{"formula": "Nb2ZrC3", "sg": "Immm", "xc": "r2SCAN meta-GGA", "colour CIELAB (L*)": 63, "colour CIELAB (a*)": 7, "colour CIELAB (b*)": -1, "colour CIELAB (C*)": 7}
{"formula": "Ti2Pd2Au3", "sg": "C2/m", "xc": "r2SCAN meta-GGA", "mean Bader charge (Ti) [e]": 1.58, "mean Bader charge (Pd) [e]": -0.44, "mean Bader charge (Au) [e]": -0.76}
{"formula": "Al11PdY", "sg": "C2/m", "xc": "r2SCAN meta-GGA", "states at the Fermi level [per eV per atom]": 0.43}
{"formula": "Bi4Te5S", "sg": "Cm", "xc": "r²SCAN+rVV10", "field gradient Vzz (S) [×10²¹ V/m²]": -5.98, "field gradient's asymmetry (S)": 0.09, "quadrupole coupling size (S) [MHz]": 10.0, "highest NQR line (S) [MHz]": 5.02}
{"formula": "SnHgTeO6", "sg": "P-31c", "xc": "r2SCAN meta-GGA", "nearest neighbours (Te–O) [Å]": 1.94, "nearest neighbours (Sn–O) [Å]": 2.07, "nearest neighbours (Hg–O) [Å]": 2.40}
{"formula": "WNa3F7", "sg": "Cm", "xc": "r²SCAN+U", "energy above hull [meV/atom]": 0.0, "density [g/cm³]": 4.35}
{"formula": "ScGe2TaO8", "sg": "I-4m2", "xc": "r2SCAN meta-GGA", "calculated least direct gap [eV]": 4.73, "calculated band gap with spin-orbit coupling [eV]": 4.34}
{"formula": "C11H9BrN2O2", "sg": "P-1", "xc": "r²SCAN+rVV10", "distance to the next valence band [eV]": 0.02}